Calculated properties

Task: estimate the r2SCAN result for cubic Ir7Ru [Fm-3m, cubic].
Answer: B_0 373 GPa

Task: estimate the r2SCAN result for CoNi5 [Cmmm].
Answer: B_0 218 GPa

Q: What does r2SCAN+U give for tetragonal AlFeMg30O32 [P4/mmm, tetragonal]?
A: The B_0 is 167 GPa.

Task: estimate the r2SCAN+rVV10 result for triclinic C18H42O2OsP2 [P-1, triclinic].
Answer: B_0 12 GPa

Task: estimate the r2SCAN+U result for tetragonal CoO7Si2Sr2 [P-42_1m, tetragonal].
Answer: B_0 96 GPa

Q: What does r2SCAN give for orthorhombic Ba2Cu3O5 [Cmmm, orthorhombic]?
A: The B_0 is 105 GPa.

Task: estimate the r2SCAN result for orthorhombic PrRhZn [Pnma, orthorhombic].
Answer: B_0 95 GPa

Q: What does r2SCAN give for monoclinic IrSbSe [P2_1/c, monoclinic]?
A: The B_0 is 136 GPa.

Task: estimate the r2SCAN result for orthorhombic LaZn2 [Imma, orthorhombic].
Answer: B_0 51 GPa

Q: What does r2SCAN give for triclinic S8V9 [P1, triclinic]?
A: The B_0 is 65 GPa.

Task: estimate the r2SCAN result for orthorhombic GaLa3Si3 [Imm2, orthorhombic].
Answer: B_0 75 GPa

Q: What does r2SCAN give for MoNiB2 [Pnma]?
A: The B_0 is 277 GPa.

Task: estimate the r2SCAN result for rhombohedral CrS2Tl [R3m, rhombohedral].
Answer: B_0 64 GPa

Task: estimate the r2SCAN+rVV10 result for GeSe2 [Fdd2].
Answer: B_0 21 GPa

Task: estimate the r2SCAN result for hexagonal BCuPd3Sr [P6/mmm, hexagonal].
Answer: B_0 120 GPa

Q: What does r2SCAN+U give for trigonal CrGdO6Te [P-31c, trigonal]?
A: The B_0 is 158 GPa.

Q: What does r2SCAN+U+rVV10 give for triclinic CoRe2O8·4H2O [P-1, triclinic]?
A: The B_0 is 22 GPa.

Task: estimate the r2SCAN result for Sc2Al2Ge2C [I4/mmm].
Answer: B_0 108 GPa

Task: estimate the r2SCAN+rVV10 result for monoclinic AuCsPSSe2 [C2/m, monoclinic].
Answer: B_0 18 GPa

Q: What does r2SCAN give for orthorhombic Ca3CuNi3 [Cmcm, orthorhombic]?
A: The B_0 is 63 GPa.

Q: What does r2SCAN give for MgTeO3 [Pnma]?
A: The B_0 is 94 GPa.

Task: estimate the r2SCAN result for BaMgAg2Zn2 [P-3m1].
Answer: B_0 49 GPa

Q: What does r2SCAN give for Bi6Ti3WO18 [P1]?
A: The B_0 is 72 GPa.

Q: What does r2SCAN+U give for SrMn2CrF8 [Cmmm]?
A: The B_0 is 74 GPa.